First-principles data

Within r²SCAN, MnTi4C5 (I4/m) is found to have a density of 5.15 g/cm³, an energy above competing phases of 76 meV/atom, a cohesive energy of 6.72 eV/atom and a states at Fermi level of 0.11 per eV per atom.
Within r²SCAN, MoB (Fm-3m) is found to have a density of 8.06 g/cm³, an energy above competing phases of 279 meV/atom, a cohesive energy of 6.16 eV/atom and a states at Fermi level of 0.46 per eV per atom. Experiment gives MoB (α, I41/amd) a density of 8.65 g/cm³.
Within r2SCAN+U, Fe3NaK2O6 (Cmc21) is found to have a density of 3.14 g/cm³ and an energy above competing phases of 105 meV/atom.
Within r²SCAN, NiCo4 (P213) is found to have a density of 8.97 g/cm³, an energy above competing phases of 81 meV/atom, a cohesive energy of 4.65 eV/atom and a states at Fermi level of 0.81 per eV per atom.
Within r2SCAN+rVV10, TaAg2SbO6 (R3) is found to have a density of 7.55 g/cm³, an energy above competing phases of 65 meV/atom and a cohesive energy of 5.13 eV/atom.
Within r²SCAN, MoZrO4 (P21/c) is found to have a density of 5.85 g/cm³, a cohesive energy of 6.67 eV/atom and a states at Fermi level of 0.082 per eV per atom.
Zr9C (P6322) was studied in r²SCAN, where its density equals 6.31 g/cm³, its energy above competing phases equals 56 meV/atom, its cohesive energy equals 6.05 eV/atom and its states at Fermi level equals 0.85 per eV per atom.
Within r²SCAN, Ti3B (P21/m) is found to have a density of 4.58 g/cm³, an energy above competing phases of 14 meV/atom, a cohesive energy of 5.49 eV/atom and a states at Fermi level of 0.64 per eV per atom.
Nb2Se5 (P21/m) was studied in r2SCAN+rVV10, where its density equals 5.97 g/cm³, its energy above competing phases equals 13 meV/atom, its cohesive energy equals 4.74 eV/atom and its states at Fermi level equals 0.25 per eV per atom.
Mn2Sr3Sb2Te2 (R-3m) was studied in r2SCAN+rVV10, where its density equals 5.05 g/cm³, its energy above competing phases equals 6 meV/atom and its cohesive energy equals 3.86 eV/atom.
Within r2SCAN+rVV10, Zr3Se5 (P-1) is found to have a density of 5.78 g/cm³, an energy above competing phases of -1 meV/atom, a cohesive energy of 5.52 eV/atom and a states at Fermi level of 0.34 per eV per atom.
Within r2SCAN+D4, 1T-SiTe2 is found to have a density of 5.58 g/cm³, an energy above competing phases of 131 meV/atom and a states at Fermi level of 0.49 per eV per atom. As measured, SiTe2 (CdI2 type, P-3m1) has a density of 4.39 g/cm³ (pycnometry).
CrN4H12ICl2 (C2/m) was studied in r2SCAN+rVV10, where its density equals 2.29 g/cm³, its energy above competing phases equals -6 meV/atom and its cohesive energy equals 3.44 eV/atom.
Within r²SCAN, RuCa3O5 (P-1) is found to have a density of 4.28 g/cm³, an energy above competing phases of 55 meV/atom, a cohesive energy of 5.50 eV/atom and a states at Fermi level of 0.09 per eV per atom.
Within r2SCAN+rVV10, NeRuAs2 (P-3m1) (treated as non-magnetic) is found to have a density of 5.92 g/cm³, a cohesive energy of 3.15 eV/atom and a states at Fermi level of 0.573 per eV per atom.
Al3Pt2V (P-3m1) was studied in r²SCAN, where its density equals 9.43 g/cm³, its energy above competing phases equals 52 meV/atom, its cohesive energy equals 5.35 eV/atom and its states at Fermi level equals 0.44 per eV per atom.
Au3AlO4 (P-1) was studied in r²SCAN, where its density equals 10.94 g/cm³, its energy above competing phases equals 78 meV/atom and its cohesive energy equals 4.18 eV/atom.
Within r²SCAN, Ga5RuO4 (P21/m) is found to have a density of 7.14 g/cm³, an energy above competing phases of 93 meV/atom, a cohesive energy of 4.62 eV/atom and a states at Fermi level of 0.07 per eV per atom.
CrAlScFeTe6 (P21/m) was studied in r2SCAN+rVV10, where its density equals 5.77 g/cm³, its energy above competing phases equals 43 meV/atom, its cohesive energy equals 3.76 eV/atom and its states at Fermi level equals 0.22 per eV per atom.
Au2CSe (Amm2) was studied in r2SCAN+rVV10, where its density equals 9.64 g/cm³, its energy above competing phases equals 894 meV/atom, its cohesive energy equals 3.66 eV/atom and its states at Fermi level equals 0.25 per eV per atom.
Within r²SCAN, ZnAg2Tc (P-3m1) is found to have a density of 10.11 g/cm³, an energy above competing phases of 126 meV/atom, a cohesive energy of 3.30 eV/atom and a states at Fermi level of 0.47 per eV per atom.
RhSiSe3Cl (Cmc21) was studied in r2SCAN+rVV10, where its density equals 4.72 g/cm³, its energy above competing phases equals 22 meV/atom and its cohesive energy equals 4.06 eV/atom.
Within r²SCAN, CuRu (P2/m) is found to have a density of 10.88 g/cm³, an energy above competing phases of 27 meV/atom, a cohesive energy of 5.07 eV/atom and a states at Fermi level of 0.57 per eV per atom.
Within r²SCAN, BePd2IrMn2 (Pm) is found to have a density of 10.84 g/cm³, a cohesive energy of 4.58 eV/atom and a states at Fermi level of 0.494 per eV per atom.
Ba3MoTcO7 (Cmcm) was studied in r²SCAN, where its density equals 6.79 g/cm³, its energy above competing phases equals 30 meV/atom, its cohesive energy equals 5.76 eV/atom and its states at Fermi level equals 0.19 per eV per atom.
Within r²SCAN, AlInS3 (P61) is found to have a density of 3.32 g/cm³, an energy above competing phases of -11 meV/atom and a cohesive energy of 3.99 eV/atom.
Within r2SCAN+rVV10, MgSe (I41md) is found to have a density of 2.53 g/cm³, an energy above competing phases of 463 meV/atom and a cohesive energy of 3.27 eV/atom. Experimentally, MgSe (phase not stated) has a density of 4.268 g/cm³ and a cohesive energy of 3.43 eV per atom (heats of formation).
RhLiNa2H4 (Cmcm) was studied in r²SCAN, where its density equals 2.76 g/cm³, its energy above competing phases equals 25 meV/atom and its cohesive energy equals 2.68 eV/atom.
Within r²SCAN, MoTa2O7 (P21/c) is found to have a density of 8.09 g/cm³, an energy above competing phases of 6 meV/atom, a cohesive energy of 6.93 eV/atom and a states at Fermi level of 0.06 per eV per atom.
Within r2SCAN+rVV10, Al3YS6 (Cc) (treated as non-magnetic) is found to have a density of 2.67 g/cm³ and a cohesive energy of 4.84 eV/atom.
Zn2CuCoMgAs3 (P-3m1) was studied in r2SCAN+rVV10, where its density equals 5.85 g/cm³, its energy above competing phases equals 186 meV/atom, its cohesive energy equals 3.09 eV/atom and its states at Fermi level equals 0.28 per eV per atom.
Within r²SCAN, Ga2CuSi2N5 (Cmc21) is found to have a density of 5.25 g/cm³, an energy above competing phases of 87 meV/atom and a cohesive energy of 5.06 eV/atom.